Simulation summary

Q: What does r²SCAN give for ordered Ba₀.₅Ca₀.₅AuSn (No. 164)?
A: The quadrupole coupling size (Ca) is 1.41 MHz, the highest NQR line (Ca) is 0.302 MHz, the field gradient Vzz (Sn) is 15.0 ×10²¹ V/m² and the field gradient's asymmetry (Sn) is 0.00.

Task: estimate the r²SCAN result for HfZr5Ga3 (P63/mcm).
Answer: quadrupole coupling size (Ga) 6.57 MHz and highest NQR line (Ga) 3.59 MHz

Task: estimate the r²SCAN result for LaMgRhSn₂ (No. 129).
Answer: quadrupole coupling size (Mg) 3.15 MHz, highest NQR line (Mg) 0.945 MHz, field gradient Vzz (Rh) -2.55 ×10²¹ V/m² and field gradient's asymmetry (Rh) 0.00

Task: estimate the r2SCAN+rVV10 result for Cs₂SrTa₆Cl₁₈ (No. 148).
Answer: quadrupole coupling size (Sr) 6.28 MHz, highest NQR line (Sr) 1.05 MHz, field gradient Vzz (Ta) -20.5 ×10²¹ V/m², field gradient's asymmetry (Ta) 0.01, quadrupole coupling size (Ta) 1573 MHz and highest NQR line (Ta) 337 MHz

Task: estimate the r²SCAN result for RbIn₃Cr₂O₈(OH)₆ (No. 166).
Answer: quadrupole coupling size (In) 171 MHz, highest NQR line (In) 28.3 MHz, field gradient Vzz (Cr) -1.21 ×10²¹ V/m², field gradient's asymmetry (Cr) 0.00, quadrupole coupling size (Cr) 4.37 MHz and highest NQR line (Cr) 2.19 MHz

Task: estimate the r²SCAN result for MnCo₅Ga₂ (No. 139).
Answer: quadrupole coupling size (Ga) 10.5 MHz and highest NQR line (Ga) 5.24 MHz

Q: What does r2SCAN+rVV10 give for CuGa₂Te₃I (No. 8)?
A: The quadrupole coupling size (I) is 857 MHz and the highest NQR line (I) is 239 MHz.

Task: estimate the r2SCAN+rVV10 result for Na₃Bi₃PaTe₈ (No. 166).
Answer: quadrupole coupling size (Bi) 66.2 MHz and highest NQR line (Bi) 10.6 MHz

Task: estimate the r²SCAN result for NiCu₅Al₂ (No. 55).
Answer: quadrupole coupling size (Al) 1.54 MHz and highest NQR line (Al) 0.460 MHz

Task: estimate the r2SCAN+rVV10 result for KEuVSe₄ (No. 11).
Answer: quadrupole coupling size (Eu) 160 MHz, highest NQR line (Eu) 44.4 MHz, field gradient Vzz (V) -1.99 ×10²¹ V/m², field gradient's asymmetry (V) 0.85, quadrupole coupling size (V) 2.50 MHz and highest NQR line (V) 0.494 MHz

Task: estimate the r²SCAN result for ZnIn (No. 194).
Answer: quadrupole coupling size (In) 88.1 MHz and highest NQR line (In) 14.7 MHz

Q: What does r²SCAN give for Sr2Ir4GaGe3 (P-4m2)?
A: The quadrupole coupling size (Ga) is 7.93 MHz and the highest NQR line (Ga) is 3.97 MHz.

Q: What does r²SCAN give for Cu2Sb-type MnAlGe?
A: The quadrupole coupling size (Al) is 8.49 MHz, the highest NQR line (Al) is 2.55 MHz, the field gradient Vzz (Ge) is -7.88 ×10²¹ V/m², the field gradient's asymmetry (Ge) is 0.00, the quadrupole coupling size (Ge) is 37.4 MHz and the highest NQR line (Ge) is 6.23 MHz.

Task: estimate the r²SCAN result for HfAl2Si (Cmcm).
Answer: quadrupole coupling size (Al) 1.14 MHz, highest NQR line (Al) 0.321 MHz, field gradient Vzz (Si) 4.29 ×10²¹ V/m² and field gradient's asymmetry (Si) 0.40

Q: What does r²SCAN give for TiNiPt6 (P4/mmm)?
A: The quadrupole coupling size (Ni) is 39.9 MHz and the highest NQR line (Ni) is 20.0 MHz.

Task: estimate the r²SCAN result for Pd₃CuGa₄ (No. 146).
Answer: quadrupole coupling size (Cu) 2.34 MHz and highest NQR line (Cu) 1.17 MHz

Task: estimate the r²SCAN result for Sc₃CuAl₃Si₂ (No. 189).
Answer: quadrupole coupling size (Cu) 8.40 MHz, highest NQR line (Cu) 4.20 MHz, field gradient Vzz (Al) -0.56 ×10²¹ V/m², field gradient's asymmetry (Al) 0.66, quadrupole coupling size (Al) 1.98 MHz and highest NQR line (Al) 0.553 MHz

Q: What does r²SCAN give for Yb₇Co₄InGe₁₂ (No. 83)?
A: The quadrupole coupling size (In) is 166 MHz and the highest NQR line (In) is 27.7 MHz.

Q: What does r2SCAN+rVV10 give for CsK₃ZnBi₂ (No. 194)?
A: The quadrupole coupling size (Zn) is 42.6 MHz, the highest NQR line (Zn) is 12.8 MHz, the field gradient Vzz (Bi) is 28.7 ×10²¹ V/m², the field gradient's asymmetry (Bi) is 0.00, the quadrupole coupling size (Bi) is 293 MHz and the highest NQR line (Bi) is 48.8 MHz.

Task: estimate the r²SCAN result for TaNiIrGa (No. 119).
Answer: quadrupole coupling size (Ni) 19.1 MHz, highest NQR line (Ni) 9.55 MHz, field gradient Vzz (Ga) 4.97 ×10²¹ V/m², field gradient's asymmetry (Ga) 0.00, quadrupole coupling size (Ga) 20.6 MHz and highest NQR line (Ga) 10.3 MHz

Task: estimate the r2SCAN+U result for SrCuW2O8 (P-1).
Answer: quadrupole coupling size (Cu) 70.3 MHz, highest NQR line (Cu) 35.2 MHz, field gradient Vzz (W) 17.7 ×10²¹ V/m² and field gradient's asymmetry (W) 0.86

Task: estimate the r²SCAN result for Sc4Au2ZnGa (R-3m).
Answer: quadrupole coupling size (Ga) 3.66 MHz and highest NQR line (Ga) 1.83 MHz

Q: What does r2SCAN+U give for Li₂MnCl₆ (No. 14)?
A: The quadrupole coupling size (Mn) is 16.1 MHz and the highest NQR line (Mn) is 4.58 MHz.

Task: estimate the r²SCAN result for Ti2NbP (Cmcm).
Answer: quadrupole coupling size (Nb) 42.5 MHz, highest NQR line (Nb) 7.07 MHz, field gradient Vzz (P) 1.66 ×10²¹ V/m² and field gradient's asymmetry (P) 0.30

Task: estimate the r2SCAN+rVV10 result for BaMn₄Sb₁₂ (No. 204).
Answer: quadrupole coupling size (Mn) 2.63 MHz, highest NQR line (Mn) 0.696 MHz, field gradient Vzz (Sb) -19.9 ×10²¹ V/m², field gradient's asymmetry (Sb) 0.35, quadrupole coupling size (Sb) 261 MHz and highest NQR line (Sb) 76.4 MHz

Task: estimate the r²SCAN result for Ca₂CoRu₃Ge₄ (No. 115).
Answer: quadrupole coupling size (Co) 12.8 MHz and highest NQR line (Co) 2.74 MHz

Task: estimate the r²SCAN result for matlockite-type SmOCl.
Answer: quadrupole coupling size (Cl) 0.774 MHz and highest NQR line (Cl) 0.387 MHz

Task: estimate the r²SCAN result for BaSrEuBiO₆ (No. 2).
Answer: quadrupole coupling size (Sr) 45.0 MHz and highest NQR line (Sr) 7.48 MHz

Task: estimate the r²SCAN result for Pd₂SbTe₂ (No. 12).
Answer: quadrupole coupling size (Sb) 284 MHz, highest NQR line (Sb) 78.3 MHz, field gradient Vzz (Te) -18.7 ×10²¹ V/m² and field gradient's asymmetry (Te) 0.64

Q: What does r2SCAN+rVV10 give for C₁₅H₁₇ClO (No. 4)?
A: The quadrupole coupling size (Cl) is 67.6 MHz and the highest NQR line (Cl) is 33.9 MHz.

Q: What does r2SCAN+rVV10 give for BaZnS2 (Pnma)?
A: The quadrupole coupling size (Zn) is 6.10 MHz and the highest NQR line (Zn) is 1.61 MHz.

Q: What does r²SCAN give for Zr₁₀GaSb₆ (No. 162)?
A: The quadrupole coupling size (Sb) is 103 MHz and the highest NQR line (Sb) is 28.2 MHz.